SiO2/Si(001) (model 2), Si dangling bond (backed by three Si, a centre of the Pb family) near the interface, 1.1 Å into the Si from interface 1, total charge 0, reaction: Si-H → H in one of that atom's back bonds | r²SCAN + transition-state theory with a kT/h prefactor (remark: one path at one site in one model; the same calculation in HSE06 missed its lab check) | log₁₀ of the forward reaction rate (s⁻¹) including zero-point energy at 125 °C -7.1 | log₁₀ of the forward reaction rate (s⁻¹) including zero-point energy at 400 °C 1.3 | base-10 logarithm of the reverse rate constant (s⁻¹) including zero-point energy at 125 °C 10.7 | base-10 logarithm of the reverse rate constant (s⁻¹) including zero-point energy at 400 °C 11.9
gas-phase dissociation ZnH(NMe2) → ZnH + NMe2 | ωB97M-V//ωB97X-D3(BJ) (remark: not checked against measurements) | bond strength (BDE, 0 K) 2.95 eV
wurtzite AlN in P63mc, Mg on Al's site next to a vacancy of N, charge +2, atom: Al with 4 N at 1.83 to 2.20 Å and 1 Al at 2.63 Å, 2.6 Å from the defect | DFT-r2SCAN | Al Bader charge q (ground state) 2.37 e | change in Al Bader charge relative to the perfect crystal -0.03 e
InGaZnO4 in P2/m, Hf on In's site next to interstitial O, with its cations ordered, in its lowest form at each charge | DFT-HSE06 (remark: not checked against measurements) | E_f(strained) − E_f(unstrained) for q = +1 at EF = E_VBM, hydrostatic ΔV/V0 = -1.5% 170 meV | E_f(strained) − E_f(unstrained) for q = +1 at EF = E_VBM, hydrostatic ΔV/V0 = +1.5% -164 meV | strain-induced shift in formation energy under -2% in-plane biaxial strain on (001), q = +1, EF = E_VBM 34 meV | strain-induced shift in formation energy under +2% in-plane biaxial strain on (001), q = +1, EF = E_VBM 13 meV | change in defect formation energy at -1% strain under uniaxial stress along [100], charge state +1, Fermi level at the VBM 45 meV | change in defect formation energy at +1% strain under uniaxial stress along [100], charge state +1, Fermi level at the VBM -43 meV
clean NiSi(010) slab (Miller indices referred to the Pnma cell with b shortest), O atom (in OS; bonded to S, and to Si of the surface) of reacted SOCl2 (split into OS (on Ni and Si) and 2 × Cl (on Si)), adsorbed at an areal density of 0.89/nm² | r²SCAN on r²SCAN+rVV10 geometries (remark: the thin slab distorts; the surface is metastable, as it has a lower form; other products may be lower) | ground-state QTAIM charge of O -1.32 e | final-state Bader charge of O, including the core-hole charge -0.84 e | extra electrons in the adsorbate's Bader volumes with the core hole relative to the ground state (overestimate of charge transfer) 0.71
monoclinic HfO2, point defect As(Hf), total magnetic moment 0 μB for q = -3 and 1 μB for q = -4 | HISS (remark: one charge is never the lowest (negative U); the same atoms are lower as another defect; a lower electronic state was found; it has rearranged away from the named sites; such values missed their lab check) | E_abs for electron photoemission to the conduction band from q = -4 (vertical) 3.41 eV
diamond cubic Si in Fd-3m, interstitial C next to interstitial O, charge +1, spin 1/2, about Cs symmetry, nucleus: Si with 4 Si at 2.32 to 2.36 Å, 3.42 Å from the atom with the most spin, mean of 2 alike | PBEsol on HSE06 geometries (remark: sensitive to the k-mesh; rough, as it's sensitive to the k-mesh; the isotropic part lacks core polarization) | isotropic ²⁹Si hyperfine parameter A_iso -11.7 MHz | axial spin-dipolar term b of the ²⁹Si A-tensor (A∥ = a_iso + 2b) -3.65 MHz
an O vacancy with 2 N in place of 2 O beside it near the interface of amorphous HfO2 on amorphous InGaZn4O7, 0.2 Å into the amorphous HfO2 from interface 1 | DFT-r2SCAN (remark: one site in one model; a metastable level in HSE06; the glass itself may hold the carrier; the defect moves or rebonds away from this site; the same calculation in HSE06 missed its lab check) | (+2/+1) charge transition level above the a-InGaZn4O7 VBM 1.22 eV
amorphous mixed oxide of indium, gallium and zinc in the atomic proportions 4:1:1, In atom (bonded to 5 O at 2.04 to 2.16 Å), sample 1, generated by quenching, no defect introduced | r²SCAN with semicore states (remark: such values missed their lab check, which had only other elements; a learned potential made the glass) | QCC C_Q for In-115 170 MHz
Ir in Fm-3m, vanadium replacing iridium at the 60-degree (1/2)⟨110⟩ dislocation, b = 1/2⟨110⟩, ξ ∥ ⟨110⟩, (111) glide plane, defect repeated periodically every 8.1 Å along the line | RPBE on PBEsol geometries (remark: the same calculation in r2SCAN missed its lab check in other metals) | dislocation binding energy Eb (Eb > 0 means attraction) 0.18 eV
Si-Si bond hydrolysis (Si cluster model: Si(SiH3)(OH)2-SiH3, assisting ion: F⁻, solvent: water), 3 additional explicit H₂O, etchant at 1 mol L⁻¹, associative reaction path | ωB97M-V/C-PCM//B3LYP-D4 (remark: this method missed its lab check; the change with temperature is unreliable) | lg(k/s⁻¹) per bond from Eyring theory at 80 °C and c(etchant) = 1 mol/L 1.4
bcc K, crystal structure from r2SCAN | LAK + Boltzmann transport with a constant mean free path (remark: not checked against measurements) | [ρ(B) − ρ(0)]/ρ(0) (orbital, B ⊥ J, mean of three axes, Bλ = 100 T nm) 0.00 % | [ρ(B) − ρ(0)]/ρ(0) (orbital, B ⊥ J, mean of three axes, Bλ = 1000 T nm) 0.001 % | ordinary (orbital) longitudinal magnetoresistance averaged over three axes at a field–mean-free-path product of 100 T nm 0.00 % | ordinary (orbital) longitudinal magnetoresistance averaged over three axes at a field–mean-free-path product of 1000 T nm 0.00 %
β-Si3N4, (B(Si) + C(N)) complex, charge +1, spin 1/2, on the N site with 3 Si at a mean 1.73 Å, about C1 symmetry, nucleus: B with 3 N at 1.47 to 1.50 Å, part of the defect, 2.72 Å from the atom with the most spin | r²SCAN on HSE06 geometries (remark: in a test radical the isotropic part was over 25% off the all-electron value) | ¹¹B isotropic HFCC -1.11 MHz | ¹¹B anisotropic hyperfine constant b (A∥ = a + 2b) 0.85 MHz
one Mg atom on free-standing monolayer 1H-WSe2 with one W vacancy, where it lands from above, in a periodic sheet of 80 atoms | r²SCAN+rVV10 | energy of the highest occupied state referenced to the atom-side vacuum level -5.14 eV | E_LUMO vs. vacuum level on the side with the atom -4.89 eV
thermal ALD of Ni2Si on Ni-terminated δ-Ni2Si(100) (axes b < a < c) from Ni(iPr-dad)2, then Si2H6, doses: 10 Pa for 2 s then 100 Pa for 10 s, with 5 s purges, iPr-dad: 1,4-diisopropyl-1,4-diazabutadiene | a mean-field microkinetic model on optB88-vdW//rev-vdW-DF2 (worse than guessing on published processes) (remark: this model missed its lab check; growth from the precursor alone may be false; the model has no sink for the precursor's carbon, so any that stays limits growth; saturation is unsure, as dense layers rebuild the surface; self-limited growth, off the film's composition, with solid C favoured; may be a numerical spike) | net number of Ni atoms deposited per unit area per cycle at 200 °C 0.67 atoms/nm² | net number of Si atoms deposited per unit area per cycle at 200 °C 1.4 atoms/nm²
N2H4/Rh(111) with 1.3 acac nm⁻² preadsorbed, 1.57 nm² cell, acac: acetylacetonate | RPBE//rev-vdW-DF2 (remark: the same calculation in rev-vdW-DF2 missed its lab check on clean surfaces) | energy of adsorption (negative = exothermic) -0.76 eV